Calculated properties

Compound	Case	Theory	Remark	Core-level C 1s binding-energy shift (relative to C bonded to 2 H, N and C in gaseous Zr(NEtMe)4) [eV]
amorphous SiO2 with a surface OH density of 4.1 nm⁻²	C atom (in C12H34N4Zr; bonded to 2 H, N and C; one of 4 alike) of reacted Zr(NEtMe)4 (turned into C12H34N4Zr (with H2 from the slab, on O)), surface coverage 0.69 nm⁻²	HSE06 ΔSCF on r2SCAN+rVV10 geometries	not checked against measurements; one small patch, and a learned potential made the glass; the surface is metastable, as it has a lower form; other products may be lower	0.69